Task: estimate the hybrid DFT (HSE06) result for a normal near-interface Si-Si bond with O introduced at the site in model 2 of the SiO2/Si(001) stack (1.9 Å into the Si from interface 1) (remark: one site in one model; shallow levels aren't counted).
Answer: thermodynamically stable charge state across the entire band gap of Si 0.00 e

Task: estimate the HISS result for a regular Si-Si bond with an added S atom near the Si4O5N2/Si(001) interface (1.0 Å into the Si from interface 1) (remark: one site in one model; shallow levels aren't counted).
Answer: thermodynamically stable charge state across the entire band gap of Si 0.00 e

Q: What does DFT (r2SCAN) give for interstitial O near the interface of HfO2/SiO2 on Si(001) (model 2) (3.2 Å into the amorphous HfO2 from interface 3, the second interface of SiO2 with HfO2, bonded to 1 Hf + 1 Si at charge -2) (remark: one site in one model; shallow levels aren't counted; includes a wider rearrangement of the stack; the defect moves or rebonds away from this site)?
A: The thermodynamically stable charge state across the entire band gap of Si is -2 e.

Task: estimate the hybrid DFT (HSE06) result for a silicon vacancy (V_Si) in the vicinity of the Si(111)-Si3N4 interface (1.7 Å into the Si from interface 1, at a site bonded to 4 Si) (remark: one site in one model; shallow levels aren't counted; the defect moves or rebonds away from this site).
Answer: thermodynamically stable charge state across the entire band gap of Si 0.00 e

Q: What does DFT (r2SCAN) give for P_Si near the Si2N2O/Si(001) interface (3.5 Å into the Si from interface 1) (remark: one site in one model; shallow levels aren't counted; includes a wider rearrangement of the stack)?
A: The thermodynamically stable charge state across the entire band gap of Si is 1 e.

Task: estimate the HISS result for a Si dangling bond (backed by two Si and one O) with added O near the interface of Al2O3 on Si(001) (0.6 Å into the Si from interface 2, the lower (001) face of Si against Al2O3) (remark: one site in one model; shallow levels aren't counted; a lower structure may be missing; the passivant also bonds to other atoms).
Answer: thermodynamically stable charge state across the entire band gap of Si -1 e